When the dissociation of adsorbed MoF6 into adsorbed MoF5 and adsorbed F on the Si-terminated (110) surface of Mo3Si precovered with 14.8 F per nm² (simulation cell of 1.35 nm² in the surface plane) is calculated with rev-vdW-DF2 (remark: this method missed its lab check on clean surfaces' barriers; the layer has a lower arrangement that the search missed; the saddle has no imaginary mode on a rigid slab; the surface itself rearranges; the layer rearranges into a higher form than its reference, and a lower one may exist; may include a further rebuilding of the surface; it binds differently on the clean surface), the TS energy shift, covered minus clean surface, gas-referenced is 1.39 eV.
When a N_O-Ga_In pair in c-In2O3 (charge +3, spin 1, on the In site with 6 O at a mean 2.19 Å, about C1 symmetry, nucleus: Ga with 4 O at 1.89 to 1.97 Å and 1 N at 2.06 Å, part of the defect, 2.06 Å from the atom with the most spin) is calculated with HSE06 hybrid DFT (remark: the ground state is unsure; the isotropic part lacks core polarization), the isotropic hyperfine parameter a(⁶⁹Ga) is 60.5 MHz and the axial hyperfine coupling constant b of ⁶⁹Ga (with A∥ = a + 2b) is 12.9 MHz.
We ran r2SCAN+rVV10 on the reaction Zr* + 4 F* + 4 Hhfac(g) → Zr vacancy + Zr(hfac)4(g) + 4 HF(g) at a top Zr atom (originally bonded to 6 F; already out on the surface, 6.4 Å from its lattice site) on fluorinated m-ZrO2(-111) with 18.0 F/nm² (rebuilt surface, 1.33 nm² simulation cell) (remark: this method missed its lab check on which materials etch; the last uptake includes an O atom's return to its site; the surface has many rebuilt forms, and lower ones may exist; the surface is metastable, as it has a lower form) and found that its energy of the overall reaction per atom removed is 1.92 eV.
We ran r2SCAN on HSE06 geometries on a H_i-Ba_Hf pair in monoclinic HfO2 (charge 0, spin 1/2, about C1 symmetry, nucleus: O with 3 Hf at 2.00 to 2.88 Å, 1 O at 2.04 Å and 1 Ba at 2.44 Å, 2.04 Å from the atom with the most spin) (remark: this charge is never the stable one) and found that its ¹⁷O quadrupolar coupling constant CQ is -5.91 MHz and its atomic spin population (Voronoi partitioning) is 0.415 electrons.
When an In atom (neighbours O at 2.05, 2.06, 2.14, 2.24, 2.48 and 2.55 Å; nearest metal Ga at 3.05 Å; 2.73 Å from the defect) at interstitial H (charge +1; as a hydroxyl; nearest metals Zn at 2.3 Å, Ga at 2.6 Å, In at 2.6 Å, In at 2.7 Å and Ga at 2.9 Å) in amorphous 2:3:1 indium-gallium-zinc oxide is calculated with r2SCAN ΔSCF (remark: not checked against measurements; a learned potential made the glass; without the cell's charged background, about 0.2 eV higher per unit of positive charge), the In 3d binding energy relative to the average for indium in the defect-free film is 0.22 eV.
We ran HSE06 hybrid DFT on a Zn_i-Cu_Zn pair in zincite (OZn) (most stable geometry for each charge state) (remark: not checked against measurements) and found that its formation energy relative to the unstrained crystal at -1.5% hydrostatic volume strain, charge +1, Fermi energy at the valence band edge is 222 meV, its formation energy relative to the unstrained crystal at +1.5% hydrostatic volume strain, charge +1, Fermi energy at the valence band edge is -216 meV, its ΔE_form (-2% biaxial strain, (001) plane, q = +1, EF at VBM) is 262 meV, its ΔE_form (+2% biaxial strain, (001) plane, q = +1, EF at VBM) is -298 meV, its E_form(ε = -1%) − E_form(ε = 0), uniaxial σ ∥ [100], q = +1, EF = EV, lowest-energy orientation is 44 meV and its E_form(ε = +1%) − E_form(ε = 0), uniaxial σ ∥ [100], q = +1, EF = EV, lowest-energy orientation is -28 meV.
We ran rev-vdW-DF2 on the reaction SiH3CH3* → CH3* + SiH3* on Si-terminated IrSi(011) (axes b < a < c) precovered with 8.9 CH3 per nm² (simulation cell of 1.57 nm² in the surface plane) (remark: the layer has a lower arrangement that the search missed; the barrier may be too high, as the path starts above the reactants' lowest state; counts from the reactant's rearranged layer; the top may be too high, as its layer is in a higher form than the reactant's; the barrier may be too low, as DFT didn't follow the whole path) and found that its stretched C-Si bond length in the TS geometry (bond breaking) is 2.65 Å, its ν_imag of the transition state (magnitude, slab frozen) is 330 cm-1, its net QTAIM charge on the adsorbate in the transition state is -0.32 e and its zero-point energy correction to the forward activation energy is -0.08 eV.
When an F atom (in F5W; bonded to W) of the adsorbed product of the step O-H* + WF6 → O-WF5* + HF on hydroxylated rutile SnO2(110), with 4.7 terminal OH and 4.7 bridging OH per nm² (coverage 0.78 per nm²) is calculated with r2SCAN ΔSCF on r2SCAN+rVV10 geometries (remark: its lab check passed, but had no case like this; the product may have lower forms; less sure, as electrons probably drifted into a level that the hole pulls down), the binding energy Eb of the fluorine 1s level with respect to the vacuum level of the surface without adsorbates (calibrated to one measured line) is 690.28 eV.
When the surface reaction CH2C(O)CHCCH(ads) → CH2CCHCCH(ads) + O(ads) on IrAl(110) (Al/Ir termination, Al precoverage 11.7 nm⁻²) (simulation cell of 1.02 nm² in the surface plane) is calculated with harmonic transition-state theory on RPBE//rev-vdW-DF2 (remark: the surface itself rearranges), the base-10 logarithm of the forward reaction rate constant in s⁻¹ at 200 °C is 0.4, the base-10 logarithm of the forward reaction rate constant in s⁻¹ at 300 °C is 2.8 and the base-10 logarithm of the forward reaction rate constant in s⁻¹ at 400 °C is 4.5.
We ran r2SCAN meta-GGA on a Zn atom (neighbours O at 1.84, 1.86 and 1.93 Å; nearest metal Zn at 2.73 Å; 2.46 Å from the defect) at an O vacancy (charge +2; the missing O was bonded to 1 In and 3 Zn; nearest metals Zn at 2.0 Å, Zn at 2.2 Å, Zn at 2.5 Å, In at 2.6 Å and In at 3.3 Å) in a-InZnO (In:Zn = 1:5) (remark: such values missed their lab check; a learned potential made the glass) and found that its ⁶⁷Zn quadrupole coupling constant (C_Q) is 55.2 MHz and its quadrupole asymmetry parameter η is 0.47.
We ran transition-state theory on ωB97M-V//r2SCAN+rVV10 on the reaction O-H* + TiCl4 → O-TiCl3* + HCl (first ligand exchange) on amorphous Al2O3 with a surface OH concentration of 7.2 per nm² (1.11 nm² slab cell) (remark: r2SCAN+rVV10 missed its lab check on barriers; a lower path may exist; one patch of a glass that a learned potential made; other bonds change too) and found that its log k (base 10, s⁻¹) referenced to the adsorbed state, T = 100 °C is 3.3, its log k (base 10, s⁻¹) referenced to the adsorbed state, T = 200 °C is 5.4, its log k (base 10, s⁻¹) referenced to the adsorbed state, T = 300 °C is 6.8 and its log k (base 10, s⁻¹) referenced to the adsorbed state, T = 400 °C is 7.8.
We ran HSE06-D3(BJ)//r2SCAN+rVV10 with a CCSD(T) cluster correction on the etch step (*O)3Si(OH) + HF(g) + HF(g) → (*O)2SiF(OH) + *OH + HF(g) (HF breaking the Si-O back bond, with a second HF as the proton's relay) on SiO2 (amorphous) with 2.1 × 10¹⁴ OSiMe3/cm² and 2.1 × 10¹⁴ OH/cm² (at the silicon atom originally bound to oxygen at 1.60, 1.61, 1.62 and 1.65 Å, with the 1.60 Å bond being cleaved, 1.45 nm² slab model) (remark: not checked against measurements; a better way to the gas may need less; one patch of a glass that a learned potential made; one site of one small amorphous model) and found that its E_des of the gaseous product is 0.36 eV.
We ran ωB97M-V/SMD//B3LYP-D4 on the first transition state in the aqueous cleavage of the Sn-O bond of SnF3-OSi(OH)3 (a cluster model of a silicate of Sn) by H3PO4 (3 further explicit waters, etchant at 1 mol/L, a path on which the metal first binds the new group; at this point: Sn-O forms) and found that its Sn–O(leaving group) Wiberg bond index is 0.58, its IAO charge on the central Sn atom is 2.08 e, its IAO charge on the leaving O is -1.03 e and its Wiberg bond index (WBI) for the incipient Sn–O bond is 0.13.
When an O atom (bonded to 2 Ga and 1 Zn; 2.88 Å from the defect) at interstitial H (charge -1; as H on metal; nearest metals In at 1.9 Å, In at 2.1 Å, Ga at 2.3 Å, Ga at 2.6 Å and In at 2.8 Å) in amorphous In-Ga-Zn oxide (In:Ga:Zn = 10:1:1) is calculated with HSE06 on r2SCAN geometries (remark: such values missed their lab check; a learned potential made the glass; usually not the lowest form at this charge), the oxygen-17 quadrupolar coupling C_Q is 3.85 MHz.
We ran LAK on r2SCAN geometries on an O atom (bonded to 1 In and 3 Zn; 3.54 Å from the defect) at an O vacancy holding one H (charge -1; as H on metal; the missing O was bonded to 1 In and 3 Zn; nearest metals In at 1.5 Å, Zn at 1.8 Å, Zn at 1.9 Å, Zn at 2.2 Å and In at 3.3 Å) in a-InZnO (In:Zn = 1:3) (remark: such values missed their lab check; a learned potential made the glass; it may ionize in a larger cell; metals trap two of the electrons, and in HSE06 such forms are almost never as stable as charge +1) and found that its oxygen-17 quadrupolar coupling C_Q is -1.33 MHz.
We ran DFT (PBEsol) on interstitial cobalt diffusion in alpha-quartz GeO2 (space group P3121) (path: the lowest for long-range travel along one line, charge +2) (remark: a rival form or path lies close; the supercell may bias an open shell's anisotropy; not checked against measurements) and found that its lowest principal component of the activation elastic dipole tensor, transition state minus the orientation average of the ground state (positive if the crystal expands) is -3.2 eV, its middle eigenvalue of ΔP = P_saddle − ⟨P_ground state⟩, with ⟨ ⟩ the average over orientations (positive for lattice expansion) is -2.7 eV and its ΔP_max, largest principal elastic dipole of the transition state after subtracting the orientation-averaged ground-state dipole (positive for dilatation of the crystal) is 2.9 eV.
We ran r2SCAN meta-GGA on a suspended 0.87 nm diameter [2-1-10]-oriented nanowire of hexagonal Ti (space group P63/mmc) (periodic cell containing 10 atoms) (remark: not checked against measurements; magnetic here, unlike the bulk, perhaps spuriously) and found that its energy ΔE above the bulk crystalline phase (T = 0 K) is 1.051 eV atom⁻¹ and its effective surface energy γ_eff at 0 K (excess energy per nominal area) is 2.11 J m-2.
When the reaction SiH2Cl2* → SiHCl2* + H* on Si-terminated MnP-type RhSi(011) (axes b < a < c) precovered with 4.4 PF3 per nm² (simulation cell of 1.58 nm² in the surface plane) is calculated with harmonic transition-state theory on r2SCAN+rVV10//rev-vdW-DF2 (remark: the same calculation in rev-vdW-DF2 missed its lab check on clean surfaces' barriers), the base-10 logarithm of the forward reaction rate constant in s⁻¹ at 200 °C is 9.1, the base-10 logarithm of the forward reaction rate constant in s⁻¹ at 300 °C is 9.4, the base-10 logarithm of the forward reaction rate constant in s⁻¹ at 400 °C is 9.6, the log10(k_rev/s⁻¹) at 300 °C, per site at unit coverages is 7.4 and the base-10 logarithm of the reaction probability per incident gas molecule at 300 °C, if not blocked by the layer is -3.7.
When w-Al0.750Lu0.250N with a 180° domain wall on (11-20) (armchair polarity-inversion boundary, single sample of random alloy occupancy over 240 sites) is calculated with r2SCAN+rVV10, the average length of the bonds formed by Al within a ferroelectric domain is 1.918 Å, the average length of the bonds formed by Lu within a ferroelectric domain is 2.151 Å, the mean Al bond length at the domain wall is 1.913 Å and the mean Lu bond length at the domain wall is 2.156 Å.
We ran r2SCAN+rVV10//rev-vdW-DF2 on the reaction Hf(N(CH3)2)2CpN* → Hf(N(CH3)2)2(Cp)* + N* on Hf/N-terminated HfN(100) (remark: this method puts whole depositions too far uphill) and found that its reaction energy with each species adsorbed separately is 2.06 eV.
When bulk ZnSe (F-43m) in which 3.12% of the selenium sites are occupied by antimony (impurity density 6.9×10²⁰ cm⁻³) (periodic doping, neutral charge state, lattice vectors held at pristine r2SCAN values, -43m symmetry at the dopant, SOC off) is calculated with TASK on r2SCAN geometries (remark: not checked against measurements), the calculated band gap Eg of the undoped host is 2.813 eV.
We ran DD-r2SCAN on Ga_i in cubic GaP (μ_tot(q = +1) = 0 μB, μ_tot(q = 0) = 1 μB) (remark: one charge is never the lowest (negative U); such values missed their lab check) and found that its E(q = +1, Req of q = 0) − E(q = +1, Req of q = +1) is 1.02 eV.
We ran HSE06 on r2SCAN geometries on a Zn atom (bonded to 4 O; 3.52 Å from the defect) at an O vacancy (charge +2; the missing O was bonded to 2 Ga and 2 Zn; nearest metals Zn at 2.1 Å, Ga at 2.5 Å, Zn at 2.5 Å, Ga at 3.3 Å and Ga at 3.3 Å) in amorphous 1:3:6 indium-gallium-zinc oxide (remark: such values missed their lab check; a learned potential made the glass; includes a lasting rearrangement of the glass) and found that its ⁶⁷Zn quadrupole coupling constant (C_Q) is 18.8 MHz.
We ran HISS on a Vac_As-S_As pair in cubic AsGa (μ_tot(q = +1) = 1 μB, μ_tot(q = 0) = 0 μB) (remark: one charge is never the lowest (negative U); one vibration describes it poorly; from an extrapolated curve; such values missed their lab check) and found that its dimensionless Huang–Rhys coupling constant S for the defect relaxing in charge state +1 from its charge 0 geometry is 68.